DFT results

DFT-r2SCAN predicts that delafossite AgGaO₂ (R-3m) has a κ_lat along the a axis at 300 K from the phonon Boltzmann equation in r2SCAN of 20.37 W/(m K), a lattice contribution to the thermal conductivity along b at 300 K (Boltzmann transport, r2SCAN meta-GGA) of 20.37 W/(m K), a r2SCAN BTE lattice thermal conductivity along c at 300 K of 28.86 W/(m K), a cutoff MFP giving half of the total lattice thermal conductivity at 300 K by the BTE with the r2SCAN meta-GGA of 42.4 nm, an isotope-pure κ_ph at T = 300 K, averaged over directions (BTE, r2SCAN) of 23.51 W/(m K) and a relative weight of four-phonon processes in the scattering of heat-conducting phonons at 300 K (r2SCAN Boltzmann transport) of 13.7 %.

DFT-r2SCAN gives Mg₂PbGeP₄ (I-4) a κ_lat along the a axis at 300 K from the phonon Boltzmann equation in r2SCAN of 12.50 W/(m K), a lattice contribution to the thermal conductivity along b at 300 K (Boltzmann transport, r2SCAN meta-GGA) of 12.50 W/(m K), a r2SCAN BTE lattice thermal conductivity along c at 300 K of 12.35 W/(m K), a cutoff MFP giving half of the total lattice thermal conductivity at 300 K by the BTE with the r2SCAN meta-GGA of 256.0 nm, an isotope-pure κ_ph at T = 300 K, averaged over directions (BTE, r2SCAN) of 12.68 W/(m K) and a relative weight of four-phonon processes in the scattering of heat-conducting phonons at 300 K (r2SCAN Boltzmann transport) of 7.0 %.

r2SCAN+rVV10 gives Hg₃ZnTe₄ (I-42m) (remark: without scattering by electrons) a κ_lat along the a axis at 300 K from the phonon Boltzmann equation in r2SCAN of 0.64 W/(m K), a lattice contribution to the thermal conductivity along b at 300 K (Boltzmann transport, r2SCAN meta-GGA) of 0.64 W/(m K), a r2SCAN BTE lattice thermal conductivity along c at 300 K of 0.55 W/(m K), an isotope-pure κ_ph at T = 300 K, averaged over directions (BTE, r2SCAN) of 0.61 W/(m K) and a maximum directional lattice thermal conductivity at 300 K from the Boltzmann transport equation with r2SCAN of 0.64 W/(m K).

r2SCAN+rVV10 predicts that Hg3ZnS4 (P-43m) has a κ_lat along the a axis at 300 K from the phonon Boltzmann equation in r2SCAN of 0.56 W/(m K), a lattice contribution to the thermal conductivity along b at 300 K (Boltzmann transport, r2SCAN meta-GGA) of 0.56 W/(m K), a r2SCAN BTE lattice thermal conductivity along c at 300 K of 0.56 W/(m K), a cutoff MFP giving half of the total lattice thermal conductivity at 300 K by the BTE with the r2SCAN meta-GGA of 4.7 nm, an isotope-pure κ_ph at T = 300 K, averaged over directions (BTE, r2SCAN) of 0.56 W/(m K) and a relative weight of four-phonon processes in the scattering of heat-conducting phonons at 300 K (r2SCAN Boltzmann transport) of 43.6 %.

r2SCAN+rVV10 predicts that AgIn₂AsTe₂ (I-4m2) has a κ_lat along the a axis at 300 K from the phonon Boltzmann equation in r2SCAN of 2.31 W/(m K), a lattice contribution to the thermal conductivity along b at 300 K (Boltzmann transport, r2SCAN meta-GGA) of 2.31 W/(m K), a r2SCAN BTE lattice thermal conductivity along c at 300 K of 1.28 W/(m K), a cutoff MFP giving half of the total lattice thermal conductivity at 300 K by the BTE with the r2SCAN meta-GGA of 19.4 nm, an isotope-pure κ_ph at T = 300 K, averaged over directions (BTE, r2SCAN) of 1.97 W/(m K) and a relative weight of four-phonon processes in the scattering of heat-conducting phonons at 300 K (r2SCAN Boltzmann transport) of 29.0 %.

DFT-r2SCAN predicts that spinel HgIn₂S₄ has a κ_lat along the a axis at 300 K from the phonon Boltzmann equation in r2SCAN of 1.59 W/(m K), a lattice contribution to the thermal conductivity along b at 300 K (Boltzmann transport, r2SCAN meta-GGA) of 1.59 W/(m K), a r2SCAN BTE lattice thermal conductivity along c at 300 K of 1.59 W/(m K), a cutoff MFP giving half of the total lattice thermal conductivity at 300 K by the BTE with the r2SCAN meta-GGA of 10.8 nm, an isotope-pure κ_ph at T = 300 K, averaged over directions (BTE, r2SCAN) of 1.59 W/(m K) and a relative weight of four-phonon processes in the scattering of heat-conducting phonons at 300 K (r2SCAN Boltzmann transport) of 14.2 %.

r2SCAN+rVV10 predicts that AgCd2AlS4 (I-42m) has a κ_lat along the a axis at 300 K from the phonon Boltzmann equation in r2SCAN of 2.01 W/(m K), a lattice contribution to the thermal conductivity along b at 300 K (Boltzmann transport, r2SCAN meta-GGA) of 2.01 W/(m K), a r2SCAN BTE lattice thermal conductivity along c at 300 K of 1.89 W/(m K), a cutoff MFP giving half of the total lattice thermal conductivity at 300 K by the BTE with the r2SCAN meta-GGA of 63.3 nm, an isotope-pure κ_ph at T = 300 K, averaged over directions (BTE, r2SCAN) of 1.98 W/(m K) and a relative weight of four-phonon processes in the scattering of heat-conducting phonons at 300 K (r2SCAN Boltzmann transport) of 32.2 %.

r2SCAN+rVV10 gives InGa3Te4 (P63mc) a κ_lat along the a axis at 300 K from the phonon Boltzmann equation in r2SCAN of 11.80 W/(m K), a lattice contribution to the thermal conductivity along b at 300 K (Boltzmann transport, r2SCAN meta-GGA) of 11.80 W/(m K), a r2SCAN BTE lattice thermal conductivity along c at 300 K of 0.54 W/(m K), a cutoff MFP giving half of the total lattice thermal conductivity at 300 K by the BTE with the r2SCAN meta-GGA of 92.3 nm, an isotope-pure κ_ph at T = 300 K, averaged over directions (BTE, r2SCAN) of 8.38 W/(m K) and a relative weight of four-phonon processes in the scattering of heat-conducting phonons at 300 K (r2SCAN Boltzmann transport) of 13.2 %.

DFT-r2SCAN gives Cu₂BeGeTe₄ (I-4) a κ_lat along the a axis at 300 K from the phonon Boltzmann equation in r2SCAN of 11.98 W/(m K), a lattice contribution to the thermal conductivity along b at 300 K (Boltzmann transport, r2SCAN meta-GGA) of 11.98 W/(m K), a r2SCAN BTE lattice thermal conductivity along c at 300 K of 10.90 W/(m K), a cutoff MFP giving half of the total lattice thermal conductivity at 300 K by the BTE with the r2SCAN meta-GGA of 158.2 nm, an isotope-pure κ_ph at T = 300 K, averaged over directions (BTE, r2SCAN) of 11.96 W/(m K) and a four-phonon contribution to the total scattering rate of heat-carrying phonons at 300 K (r2SCAN) of 12.7 %.

r2SCAN+rVV10 gives HgZnGe₂As₄ (I-4) (remark: without scattering by electrons) a κ_lat along the a axis at 300 K from the phonon Boltzmann equation in r2SCAN of 4.87 W/(m K), a lattice contribution to the thermal conductivity along b at 300 K (Boltzmann transport, r2SCAN meta-GGA) of 4.87 W/(m K), a r2SCAN BTE lattice thermal conductivity along c at 300 K of 4.31 W/(m K), an isotope-pure κ_ph at T = 300 K, averaged over directions (BTE, r2SCAN) of 4.75 W/(m K) and a maximum directional lattice thermal conductivity at 300 K from the Boltzmann transport equation with r2SCAN of 4.87 W/(m K).

r2SCAN+rVV10 gives Sc₂GeI₂ (R-3m) a κ_lat along the a axis at 300 K from the phonon Boltzmann equation in r2SCAN of 8.07 W/(m K), a lattice contribution to the thermal conductivity along b at 300 K (Boltzmann transport, r2SCAN meta-GGA) of 8.07 W/(m K), a r2SCAN BTE lattice thermal conductivity along c at 300 K of 0.89 W/(m K), a cutoff MFP giving half of the total lattice thermal conductivity at 300 K by the BTE with the r2SCAN meta-GGA of 48.6 nm, an isotope-pure κ_ph at T = 300 K, averaged over directions (BTE, r2SCAN) of 5.70 W/(m K) and a relative weight of four-phonon processes in the scattering of heat-conducting phonons at 300 K (r2SCAN Boltzmann transport) of 5.9 %.

r2SCAN+rVV10 gives Li2SnSe3 (Cc) a κ_lat along the a axis at 300 K from the phonon Boltzmann equation in r2SCAN of 2.70 W/(m K), a lattice contribution to the thermal conductivity along b at 300 K (Boltzmann transport, r2SCAN meta-GGA) of 2.55 W/(m K), a r2SCAN BTE lattice thermal conductivity along c at 300 K of 3.72 W/(m K), a cutoff MFP giving half of the total lattice thermal conductivity at 300 K by the BTE with the r2SCAN meta-GGA of 53.4 nm, an isotope-pure κ_ph at T = 300 K, averaged over directions (BTE, r2SCAN) of 2.94 W/(m K) and a relative weight of four-phonon processes in the scattering of heat-conducting phonons at 300 K (r2SCAN Boltzmann transport) of 16.2 %.

DFT-r2SCAN predicts that La₃NS₃ (Pnma) has a κ_lat along the a axis at 300 K from the phonon Boltzmann equation in r2SCAN of 1.30 W/(m K), a lattice contribution to the thermal conductivity along b at 300 K (Boltzmann transport, r2SCAN meta-GGA) of 3.61 W/(m K), a r2SCAN BTE lattice thermal conductivity along c at 300 K of 1.39 W/(m K), a cutoff MFP giving half of the total lattice thermal conductivity at 300 K by the BTE with the r2SCAN meta-GGA of 14.6 nm, an isotope-pure κ_ph at T = 300 K, averaged over directions (BTE, r2SCAN) of 2.11 W/(m K) and a relative weight of four-phonon processes in the scattering of heat-conducting phonons at 300 K (r2SCAN Boltzmann transport) of 5.5 %.

DFT-r2SCAN predicts that Al6MoO12 (R-3) has a κ_lat along the a axis at 300 K from the phonon Boltzmann equation in r2SCAN of 6.14 W/(m K), a lattice contribution to the thermal conductivity along b at 300 K (Boltzmann transport, r2SCAN meta-GGA) of 6.14 W/(m K), a r2SCAN BTE lattice thermal conductivity along c at 300 K of 6.84 W/(m K), a cutoff MFP giving half of the total lattice thermal conductivity at 300 K by the BTE with the r2SCAN meta-GGA of 22.0 nm, an isotope-pure κ_ph at T = 300 K, averaged over directions (BTE, r2SCAN) of 6.40 W/(m K) and a relative weight of four-phonon processes in the scattering of heat-conducting phonons at 300 K (r2SCAN Boltzmann transport) of 3.8 %.

DFT-r2SCAN gives CaIn2O4 (Fd-3m) a κ_lat along the a axis at 300 K from the phonon Boltzmann equation in r2SCAN of 14.68 W/(m K), a lattice contribution to the thermal conductivity along b at 300 K (Boltzmann transport, r2SCAN meta-GGA) of 14.68 W/(m K), a r2SCAN BTE lattice thermal conductivity along c at 300 K of 14.68 W/(m K), a cutoff MFP giving half of the total lattice thermal conductivity at 300 K by the BTE with the r2SCAN meta-GGA of 145.2 nm, an isotope-pure κ_ph at T = 300 K, averaged over directions (BTE, r2SCAN) of 14.71 W/(m K) and a relative weight of four-phonon processes in the scattering of heat-conducting phonons at 300 K (r2SCAN Boltzmann transport) of 3.6 %.

r2SCAN+rVV10 gives Cu2SiSe3 (Cc) a κ_lat along the a axis at 300 K from the phonon Boltzmann equation in r2SCAN of 3.89 W/(m K), a lattice contribution to the thermal conductivity along b at 300 K (Boltzmann transport, r2SCAN meta-GGA) of 3.92 W/(m K), a r2SCAN BTE lattice thermal conductivity along c at 300 K of 4.09 W/(m K), a cutoff MFP giving half of the total lattice thermal conductivity at 300 K by the BTE with the r2SCAN meta-GGA of 147.0 nm, an isotope-pure κ_ph at T = 300 K, averaged over directions (BTE, r2SCAN) of 3.97 W/(m K) and a relative weight of four-phonon processes in the scattering of heat-conducting phonons at 300 K (r2SCAN Boltzmann transport) of 15.7 %.